DFT results

bare Rh(111) surface, surface Rh atom (bonded to 9 Rh, and to Cl of the adsorbate; level with the adsorbate-free surface's top heavy atom; one of 6 alike) beside intact adsorbed TiCl4, coverage 1.01 per nm²
functional: r²SCAN ΔSCF on r²SCAN+rVV10 geometries
remark: its lab check passed, but had no case like this
Rh 3d5/2 core-electron binding energy (CEBE) from E$_F$ on a scale anchored to one measured line: 306.81 eV
Rh 3d5/2 CLS relative to the substrate component: -0.41 eV
Rh 3d5/2 initial-state shift vs. the substrate line: -0.47 eV
screening component of the substrate-referenced rhodium 3d5/2 binding-energy shift: 0.06 eV